CH3CH2CH3 adsorbed on Si-terminated hexagonal MoSi2(10-11)
functional: RPBE//rev-vdW-DF2
remark: the same calculation in rev-vdW-DF2 missed its lab check
adsorption energy (negative if bound): 0.17 eV
formation energy (against CH4(g) and H2(g)): 1.77 eV

Y,Sc-codoped polar orthorhombic (Pca2_1) ZrO$_2$ with Y on 3.12% and Sc on 3.12% of the cation sites and compensating vacancies on 1.56% of the O sites, stress-free, one quasi-random Zr30YScO63 cell, single domain, axis 1 the long one and 3 along the polarization as counted from fluorite
functional: DFT-LDA
remark: not checked against measurements
piezoelectric constant d33: -3.3 pm/V
piezoelectric constant d31: 0.0 pm/V
piezoelectric constant d32: -2.8 pm/V
piezoelectric constant d15: -1.4 pm/V
piezoelectric constant d24: 9.8 pm/V
piezoelectric constant d33,f of a clamped film (along c): -4.28 pm/V

α-cristobalite SiO2(101) with 4.9 single silanols per nm², N atom (in C2H8NSi; bonded to 2 C and Si; accepting an H bond from O) of the adsorbed product of the step O-SiH(NMe2)2* → O-SiH2(NMe2)* + MeN=CH2 (earlier: SiH(NMe2)3 binds at O-H and loses NMe2 as HNMe2), coverage 0.61 per nm²
functional: r²SCAN ΔSCF on r²SCAN+rVV10 geometries
remark: not checked against measurements; the product may have lower forms
core-level N 1s binding-energy shift (relative to N bonded to 2 C and Si in gaseous SiH(NMe2)3): 1.06 eV
initial-state part of the N 1s shift (relative to N bonded to 2 C and Si in gaseous SiH(NMe2)3): 1.62 eV
final-state (screening) part of the N 1s shift (relative to N bonded to 2 C and Si in gaseous SiH(NMe2)3): -0.56 eV

the reaction CH3CH(C)NC(CH3)NCH(CH)CH3* → CH3CH(CH)NC(CH3)N* + CH3CHC* on Co(0001)
functional: harmonic transition-state theory on r²SCAN+rVV10//rev-vdW-DF2
remark: the same calculation in rev-vdW-DF2 missed its lab check on barriers; its magnetic state may differ from rev-vdW-DF2's
log10 of the forward rate constant in s⁻¹ (200 °C): 11.3
log10 of the forward rate constant in s⁻¹ (300 °C): 11.6
log10 of the forward rate constant in s⁻¹ (400 °C): 11.9
log10 of the backward rate constant in s⁻¹ (300 °C, per site at unit coverages): 2.3

[Pb(NH$_2$OH)(H$_2$O)$_5$]2+ cation in aqueous media, distorted pentagonal pyramidal, singlet, ligand bound by 1 O on N, protonated at amine N; ligand, in any protonation state: hydroxylamine
functional: ωB97M-V/SMD//B3LYP-D4 with no outer waters
Wiberg bond order from Pb to the ligand's O on N: 0.42
lowest Wiberg bond order from Pb to water: 0.13
highest Wiberg bond order from Pb to water: 0.20

gas-phase reaction GaH2(OEt) → GaH3 + MeCHO
functional: ωB97M-V//PBE0-D3(BJ)
remark: not checked against measurements; the saddle lies below the separated products
activation enthalpy at 298 K (one step): 121.9 kJ/mol
Gibbs energy of activation at 298 K and 1 bar (one step): 124 kJ/mol
Gibbs energy of activation at 500 K and 1 bar (one step): 125 kJ/mol
Gibbs energy of activation at 700 K and 1 bar (one step): 126 kJ/mol

the reaction Co(Cp)* + H* → Co* + CpH* on Si-terminated CoSi2(111)
functional: rev-vdW-DF2
remark: this method missed its lab check; the saddle is only one stage's, and another may be higher; DFT didn't follow the whole path
activation barrier from the separately adsorbed reactants: 1.89 eV

Ru(0001) slab with an ordered (2×2) overlayer of O adatoms in threefold hcp positions (¼ monolayer), F atom (bonded to Ru of the surface; one of 2 alike) of reacted XeF2 (split into Xe (on Ru) and 2 × F (on Ru)), coverage 0.99 per nm²
functional: r²SCAN ΔSCF on r²SCAN+rVV10 geometries
remark: not checked against measurements; other products may be lower
core-level F 1s binding-energy shift (relative to F bonded to Xe in gaseous XeF2, after adding the adsorbate-free surface's work function): -4.13 eV
initial-state part of the F 1s shift (relative to F bonded to Xe in gaseous XeF2, after adding the adsorbate-free surface's work function): -0.98 eV
final-state (screening) part of the F 1s shift (relative to F bonded to Xe in gaseous XeF2, after adding the adsorbate-free surface's work function): -3.15 eV

a shorted capacitor of wurtzite AlN (0001) between TiN(110) electrodes, 8 cation planes thick, rock-salt TiN strained to fit the film, abrupt single-domain model
functional: RPBE on r²SCAN+rVV10 geometries
remark: the same calculation in r2SCAN+rVV10 missed its lab check; the electrode is strained by up to 6.0%; includes any change in the interface's bonding
change in the electron barrier on polarization switching (pointing away from the electrode minus toward it): 1.38 eV

an isolated pair of neutral Cd and La atoms, lowest electronic state found, relative to the separate atoms
functional: scalar-relativistic LDA
remark: not checked against measurements
interaction energy (0.35 Å apart): 9711.3 eV
interaction energy (0.4 Å apart): 6773.9 eV
interaction energy (0.45 Å apart): 4858.1 eV
interaction energy (0.5 Å apart): 3568.7 eV
interaction energy (0.6 Å apart): 1971.4 eV
interaction energy (0.7 Å apart): 1152.4 eV

polar orthorhombic (Pca21) ZrO$_2$ with Ti on 9.38% of the cation sites, stress-free, one quasi-random Zr29Ti3O64 cell, uniform polarization reversal with the polar and spacer layers swapping roles
functional: r2SCAN meta-GGA
remark: not checked against measurements; another path to the same state is lower
switching barrier: 44.5 meV per formula unit

isolated neutral Hf–Au diatomic system, lowest electronic state found, relative to the separate atoms
functional: scalar-relativistic CCSD(T)
remark: not checked against measurements; lacks spin-orbit coupling, which matters here; less sure, as one determinant describes the pair poorly
interaction energy (1.5 Å apart): 28.83 eV